Computed values

At the r²SCAN+rVV10 level, amorphous Ge34As28Te38 (remark: a learned potential made the glass) shows a harmonic heat capacity (500 K) of 0.261 J/(g K) and a harmonic heat capacity (600 K) of 0.262 J/(g K). According to r²SCAN+rVV10, a-Si17.7O58.9Pb23.4 (remark: a learned potential made the glass) has a harmonic heat capacity (500 K) of 0.343 J/(g K) and a harmonic heat capacity (600 K) of 0.357 J/(g K). According to r²SCAN+rVV10, amorphous hafnium silicon strontium zirconium oxide (Hf0.54Si0.24Sr0.11Zr0.11O1.89) (remark: a learned potential made the glass) has a harmonic heat capacity (100 K) of 0.144 J/(g K), a harmonic heat capacity (150 K) of 0.213 J/(g K), a harmonic heat capacity (200 K) of 0.268 J/(g K), a harmonic heat capacity (250 K) of 0.309 J/(g K), a harmonic heat capacity (300 K) of 0.341 J/(g K) and a harmonic heat capacity (400 K) of 0.384 J/(g K). At the r²SCAN+rVV10 level, a-Si0.877N0.123:H (27 at.% H, mass density 2.388 g cm⁻³) (remark: a learned potential made the glass) shows a harmonic heat capacity (500 K) of 1.01 J/(g K) and a harmonic heat capacity (600 K) of 1.06 J/(g K). At the r²SCAN+rVV10 level, amorphous lanthanum hafnium oxide (La0.58Hf0.42O1.71) (remark: a learned potential made the glass) shows a harmonic heat capacity (500 K) of 0.341 J/(g K) and a harmonic heat capacity (600 K) of 0.349 J/(g K). According to r²SCAN+rVV10, a-Te-Ge-Se (35 at.% Ge and 19 at.% Se, balance Te) (remark: a learned potential made the glass) has a harmonic heat capacity (500 K) of 0.248 J/(g K) and a harmonic heat capacity (600 K) of 0.249 J/(g K). At the r²SCAN+rVV10 level, amorphous niobium tellurium oxide (Nb0.71Te0.29O2.355) (remark: a learned potential made the glass) shows a harmonic heat capacity (500 K) of 0.527 J/(g K) and a harmonic heat capacity (600 K) of 0.546 J/(g K). At the r²SCAN+rVV10 level, a-Al-Hf-O (cation ratio Al:Hf = 85:15) (remark: a learned potential made the glass) shows a harmonic heat capacity (100 K) of 0.172 J/(g K), a harmonic heat capacity (150 K) of 0.297 J/(g K), a harmonic heat capacity (200 K) of 0.406 J/(g K), a harmonic heat capacity (250 K) of 0.496 J/(g K), a harmonic heat capacity (300 K) of 0.567 J/(g K) and a harmonic heat capacity (400 K) of 0.663 J/(g K). According to r²SCAN+rVV10, a-Ge-Te-S (34 at.% Te and 31 at.% S, balance Ge) (remark: a learned potential made the glass) has a harmonic heat capacity (500 K) of 0.308 J/(g K) and a harmonic heat capacity (600 K) of 0.311 J/(g K). At the r²SCAN+rVV10 level, amorphous Ge35S50Te15 (remark: a learned potential made the glass) shows a harmonic heat capacity (500 K) of 0.396 J/(g K) and a harmonic heat capacity (600 K) of 0.401 J/(g K). At the r²SCAN+rVV10 level, amorphous C53H47 at 1.947 g/cm³ (remark: a learned potential made the glass; the glass is under strong stress) shows a harmonic heat capacity (100 K) of 0.205 J/(g K), a harmonic heat capacity (150 K) of 0.387 J/(g K), a harmonic heat capacity (200 K) of 0.579 J/(g K), a harmonic heat capacity (250 K) of 0.780 J/(g K), a harmonic heat capacity (300 K) of 0.987 J/(g K) and a harmonic heat capacity (400 K) of 1.39 J/(g K). According to r2SCAN meta-GGA, Ni-Ta metallic glass (49 at.% Ta, balance Ni) (remark: a learned potential made the glass) has a harmonic heat capacity (100 K) of 0.137 J/(g K), a harmonic heat capacity (150 K) of 0.170 J/(g K), a harmonic heat capacity (200 K) of 0.186 J/(g K), a harmonic heat capacity (250 K) of 0.194 J/(g K), a harmonic heat capacity (300 K) of 0.198 J/(g K) and a harmonic heat capacity (400 K) of 0.203 J/(g K).